Computed values

amorphous-phase InGaZnO4, In atom (neighbours O at 2.13, 2.14, 2.19, 2.27, 2.30 and 2.34 Å; nearest metal Zn at 3.09 Å; 4.17 Å from the defect) at interstitial H (charge 0; as H on metal; nearest metals Zn at 1.6 Å, In at 2.0 Å, Zn at 2.5 Å, Zn at 2.7 Å and Ga at 3.0 Å) by HSE06 on r2SCAN geometries (remark: a learned potential made the glass; the structure isn't a minimum in HSE06; this form is never the stable one in HSE06) => s contribution to the local spin moment in the PAW sphere -0.001 electrons, p contribution to the atom's net spin in its projector augmented-wave (PAW) sphere -0.001 electrons, local d spin magnetization in the PAW sphere 0.000 electrons